Calculated properties

Formula & Symmetry & Method & Remark & Result \\
\hline
C$_{5}$H$_{10}$N$_{2}$O$_{7}$P$_{2}$ & P$\bar{1}$ & r2SCAN+SOC & - & spin splitting of the valence band 0.00 meV; coefficient α of the SOC-induced valence-band spin splitting 0.00 eV Å; CB spin splitting 0.00 meV; conduction-band spin-splitting constant α 0.00 eV Å \\
YCo$_{2}$RuC & P4/mmm & r²SCAN & - & maximum spin moment within an atomic sphere 1.17 Bohr magnetons; ΔE (lowest non-altermagnetic order minus lowest altermagnetic order) -162 meV per magnetic atom \\
RbNiUS4 & P21/m & HSE06 & - & calculated smallest valence-to-conduction band separation at the same k-point 0.71 eV \\
HfRhIr$_{2}$ & P4/mmm & r²SCAN & - & G-modulus 154 GPa; Young's modulus 391 GPa; Poisson's ratio ν 0.27; calculated density 18.2 g/cm^3; inverse volume compressibility 280 GPa; universal anisotropy index A^U 0.56 \\
CrAlB & Cmcm & r²SCAN & metallic, and in good metals electrons carry most of the heat & bulk/shear modulus ratio 1.29; longitudinal sound velocity 9.23 km s⁻¹; shear wave velocity 5.70 km s⁻¹; mean sound velocity v$_{m}$ 6.29 km s⁻¹; T$_{Debye}$ 865 K; lower limit of lattice thermal conductivity 2.5 W m⁻¹ K⁻¹ \\
Sc$_{2}$MgP$_{2}$ & P4/mbm & r²SCAN & - & imaginary part of the interband dielectric function at 3 eV 11; imaginary part of the interband dielectric function at 5 eV 11 \\
Y$_{2}$Rh$_{2}$Cu & Immm & r²SCAN & - & real permittivity ε′ at 633 nm 2.1; imaginary relative permittivity (2nk) at 633 nm 16 \\
CuZn2In & P21/m & r²SCAN & - & average Bader volume of Cu 14.5 Å^3; average Bader volume of Zn 15.4 Å^3; average Bader volume of In 20.0 Å^3 \\
Rb$_{2}$KFeOF$_{5}$ & I4mm & r2SCAN+U shifted to the HSE06 gap & - & refractive index perpendicular to the c axis at 589 nm 1.51; index of refraction for c-polarized light (589 nm) 1.73 \\
Co2NiRh & I-4m2 & r²SCAN & - & imaginary part of the interband dielectric function at 0.5 eV 79; imaginary part of the interband dielectric function at 0.75 eV 49; imaginary part of the interband dielectric function at 1 eV 38; imaginary part of the interband dielectric function at 1.25 eV 36; imaginary part of the interband dielectric function at 1.5 eV 32; imaginary part of the interband dielectric function at 2 eV 28 \\
Cs2(OH)Br & P21/m & r2SCAN+rVV10 & - & ⟨q$_{Bader}$⟩(Cs) 0.83 e; ⟨q$_{Bader}$⟩(O) -1.33 e; ⟨q$_{Bader}$⟩(H) 0.49 e; ⟨q$_{Bader}$⟩(Br) -0.83 e \\
MgPtIn$_{4}$ & Cmcm & r²SCAN & - & CIE 1976 lightness 88; a* -1; b* (CIELAB color) -1; metric chroma C*$_{ab}$ 1 \\